Calculated properties

Formula & Space group & Functional & Volume [Å³/atom] \\
\hline
Sn4Se3S & Cm & r2SCAN & 33.3 \\